Compound & Space group & Functional & Result \\
\hline
Ru$_{2}$SeS$_{3}$ & P2$_{1}$ & r²SCAN+rVV10 & K$_{0}$ 178 GPa \\
TiSBr & Pmmn & r²SCAN+D4 & formation energy per atom -1.56 eV per atom \\
MgMn$_{4}$O$_{8}$ & P$\bar{1}$ & r²SCAN+U & formation energy per atom -2.07 eV per atom \\
GeSi7O16 & Immm & Boltzmann equation in r²SCAN & ratio of largest to smallest principal lattice thermal conductivity at room temperature from the phonon Boltzmann equation at the r²SCAN level 1.19; minimum over directions of the lattice thermal conductivity κ$_{l}$ at room temperature from r2SCAN Boltzmann transport 41.81 W/mK; ⟨Γ/ω⟩ (phonon BTE, r2SCAN, 300 K) 0.50 %; mean κ$_{lat}$ at room temperature obtained by solving the phonon Boltzmann equation with r2SCAN force constants 45.35 W/mK \\